Simulation summary

compound, system, theory, remark, result
reaction TiF₃Cl(g) + e⁻ → TiF₃⁺(g) + Cl(g) + 2e⁻, -, PBE0-D3(BJ)//ωB97X-D3(BJ), not checked against measurements, reaction threshold energy from thermochemistry at 0 K 13.38 eV
metathesis reaction IrCl₃ + Si₂H₆ → IrHCl₂ + SiH₃SiH₂Cl in the gas phase, -, ωB97M-V//ωB97X-D3(BJ), -, "κ_Eckart (highest TS, 100 °C) 1; κ_Eckart (highest TS, 200 °C) 1; κ_Eckart (highest TS, 300 °C) 1; κ_Eckart (highest TS, 400 °C) 1"
Σ15 (5-12)[11-2] symmetric tilt grain boundary in fcc Rh, -, LAK + Landauer transport, the same calculation in r2SCAN missed its lab check, "area-specific resistance 0.325 fΩ m²; mean probability of electron backscattering at the interface 43.6 %; area-normalised Landauer conductance, G/A 1.343 ×10¹⁵ S/m²"
Au, Re substitutional (Re_Au), DFT-r2SCAN, the same calculation in PBEsol missed its lab check, "diagonal component of the isotropic elastic dipole tensor, P11 = P22 = P33 (positive for lattice expansion) -1.5 eV"